Calculated properties

With r2SCAN+U+rVV10, we obtain for monoclinic LiPbCu2Cl6 (C2) an energy of formation of -1.1 eV/atom.

With GW (G0W0 from r2SCAN), we obtain for cubic NbCoSn (F-43m) a calculated band gap of 1.1 eV.

Calculations on monoclinic La2MgFeO6 (C2/m) with r2SCAN+U yield a hole mass (at 19° from [101]) of 3.7 m_e and a hole mass (at 16° from [10−1]) of 11 m_e.

Calculations on orthorhombic GeRuS (Pmn2_1) with r2SCAN+SOC (remark: The undoped crystal's own electrons and holes change the coefficient by 10 μV/K or more up to 10¹⁸ per cm³ at 600 K and up to 10¹⁹ at 900 K, and the second set's often at heavier doping and lower temperature too. Those values, of which some even have their sign reversed, hang on the gap, and on giving electrons and holes the same relaxation time. r2SCAN usually makes a gap too narrow) yield a undoped carriers of each sign (300 K) of 6.7e+13 per cm³.

With r2SCAN meta-GGA, we obtain for orthorhombic LiCuPu2S5 (Cmc2_1) a field gradient Vzz (Li) of 0.02 ×10²¹ V/m², a field gradient Vzz (Cu) of 7.83 ×10²¹ V/m², a field gradient's asymmetry (Cu) of 0.40, a quadrupole coupling size (Cu) of 41.7 MHz and a highest NQR line (Cu) of 21.4 MHz.

With r2SCAN+rVV10 and r2SCAN, we obtain for chalcopyrite LiInTe2 (I-42d) a hole polaron mass of 0.64 m_e.

Calculations on BaV3O8 (P21/m) (at 300 K) with r2SCAN+U yield a median free path (heat carriers) of 1.6 nm and a median lifetime (heat carriers) of 0.76 ps.

Calculations on interstitial B in calcite-type ScBO3 (R-3c) (in the growth that favours it most) with r2SCAN with HSE06 band edges yield a formation energy with Fermi level in mid gap of 1.63 eV.

With r2SCAN meta-GGA, we obtain for the 197Au nuclear gamma resonance (NGR) spectrum of tetragonal SrAuGe3 (I4mm) a quadrupole splitting (Au) of -0.68 mm/s, a field gradient Vzz (Au) of -6.42 ×10²¹ V/m² and a field gradient's asymmetry (Au) of 0.00.

Calculations on tetragonal NiRh4ZnAl2 (P4/mmm) with r2SCAN+SOC yield a magnetic anisotropy constant of -0.22 MJ/m³ and a magnetic anisotropy energy of -0.15 meV per magnetic atom.

Calculations on a defect pair of Ga at a substitutional site and Ga at a substitutional site (Ga_Ge–Ga_Ge) in diamond-cubic Ge (Fd-3m) with HSE06 hybrid DFT yield a transition level above valence band (0/-1) of 0.04 eV and a transition level above valence band (-1/-2) of 0.22 eV.

Calculations on PtZnAl (Cmcm) with r2SCAN meta-GGA yield a field gradient Vzz (Pt) of -3.94 ×10²¹ V/m² and a field gradient's asymmetry (Pt) of 0.02.

With G0W0 from PBE, we obtain for bytízite (Cu3SbSe3) (r²SCAN-relaxed geometry) a calculated least direct gap of 1.43 eV.

Calculations on monoclinic Cs4CuAuAs2 (C2/m) with r2SCAN+rVV10 yield a field gradient Vzz (Au) of -54.6 ×10²¹ V/m², a field gradient's asymmetry (Au) of 0.07, a quadrupole coupling size (Au) of 722 MHz and a highest NQR line (Au) of 361 MHz.

With r2SCAN meta-GGA, we obtain for tetragonal PtAu2Zn3 (P4/mmm) a field gradient Vzz (Pt) of 11.6 ×10²¹ V/m², a field gradient's asymmetry (Pt) of 0.00, a field gradient Vzz (Au) of 8.97 ×10²¹ V/m², a field gradient's asymmetry (Au) of 0.00, a quadrupole coupling size (Au) of 119 MHz and a highest NQR line (Au) of 59.3 MHz.

Calculations on electrons in the conduction band of monoclinic GeIr2Se5 (P2/m) with HSE06+SOC yield a Seebeck coefficient at 300 K (doping 1e+21 per cm³) of -44 μV/K.